Computed values

- triclinic Ba1 Ge1 Mg3 N4 [P-1]: HSE calculated minimum direct band gap 3.65 eV
- monoclinic Cu3 Hg1 I3 [C2/m]: HSE calculated minimum direct band gap 3.07 eV